Simulation summary

r²SCAN predicts that BaLaNd3Au4 [No. 59] has an E_form of -0.77 eV per atom.
r²SCAN gives Sc2ZrGa [No. 123] an E_form of -0.32 eV per atom.
GGA-PBEsol gives Ba5Sb4Te3 [No. 164] an E_form of -1.23 eV per atom.
r²SCAN gives Ta22TlGa5SnC16 [P3m1] an E_form of -0.60 eV per atom.